PBEsol on HSE06 geometries gives N on O's site next to interstitial Li in β-Ga2O3 in C2/m (charge +1, spin 1/2, on the O site with 3 Ga at a mean 1.87 Å, about C1 symmetry, nucleus: Ga with 5 O at 1.94 to 2.13 Å and 1 N at 1.95 Å, 1.95 Å from the atom with the most spin) a quadrupole coupling eQVzz/h of ⁶⁹Ga of -27.2 MHz and a net spin on the atom (in its Voronoi cell) of -0.003 electrons. PBEsol on HSE06 geometries predicts that the Mn-S pair (Mn$_\text{Ga}$–S$_\text{N}$) in α-gallium(III) nitride (charge +1, spin 2, about Cs symmetry, nucleus: Ga with 4 N at 1.94 to 1.98 Å, 3.13 Å from the atom with the most spin, mean of 2 alike) (remark: the sign means little, as η is near 1) has a quadrupole coupling eQVzz/h of ⁶⁹Ga of 8.22 MHz.